First-principles data

With mBEEF, we obtain for In substituting for Ni in V3Ni in Pm-3n (1 in 8) a mean density of states in a window of roughly ±0.4 eV centred on EF of 1.278 states/eV per atom.
With PBEsol, we obtain for a neutral Ge monovacancy (site 2 of 3) in Sn4Ge3Si5 in Pmm2 (supercell of 24 atoms) a mean density of states in a window of roughly ±0.4 eV centred on EF of 0.244 states/eV per atom.
With optB88-vdW, we obtain for Sc3CuZn3Si2 in P31m a mean density of states in a window of roughly ±0.4 eV centred on EF of 0.327 states/eV per atom.
With rVV10, we obtain for Bi substituting for Ta (next to 3 Se and 3 Te) in TaWSe3Te in P3m1 (1 in 8) (remark: doubtful: the cells may differ in a second way, such as a distortion that only some of them made, so their differences needn't come from the stated change) a mean density of states in a window of roughly ±0.4 eV centred on EF of 0.385 states/eV per atom.
Calculations on a neutral O monovacancy (5-fold site) in Ca5Bi3O12 in P-62m (supercell of 40 atoms) with WC yield a mean density of states in a window of roughly ±0.4 eV centred on EF of 0.079 states/eV per atom.
With BEEF-vdW, we obtain for Nb3WC4 in Fmm2 a mean density of states in a window of roughly ±0.4 eV centred on EF of 0.617 states/eV per atom.
With r2SCAN, we obtain for AgPSe in Pnma (remark: doubtful: the average over energy may be far from the value at the Fermi level itself, and can even change the other way) a mean density of states in a window of roughly ±0.4 eV centred on EF of 0.119 states/eV per atom.
Calculations on a vanadium substitutional on Zr in AlB2-type ZrB2 in P6/mmm (substitution level 1/8) with rev-vdW-DF2 yield a mean density of states in a window of roughly ±0.4 eV centred on EF of 0.181 states/eV per atom.
Calculations on a neutral Ge monovacancy (site 1 of 2) in Ge2Si3C3 in Pm (supercell of 32 atoms) with HISS yield a mean density of states in a window of roughly ±0.4 eV centred on EF of 0.080 states/eV per atom.
Calculations on ScAuGa in P-6m2 with HSE06 yield a mean density of states in a window of roughly ±0.4 eV centred on EF of 0.338 states/eV per atom.
With LDA, we obtain for a neutral Se monovacancy in Ag5Se in P-62m (supercell of 36 atoms) a mean density of states in a window of roughly ±0.4 eV centred on EF of 0.218 states/eV per atom.
With optB88-vdW, we obtain for a neutral Sc monovacancy in Sc2IrCo3 in R-3m (supercell of 24 atoms) a mean density of states in a window of roughly ±0.4 eV centred on EF of 1.187 states/eV per atom, a spin polarization ratio near the Fermi energy of -28.53 %, a total spin moment per cell of 6.889 Bohr magnetons and a maximum spin magnetic moment on a single atom of 0.678 Bohr magnetons.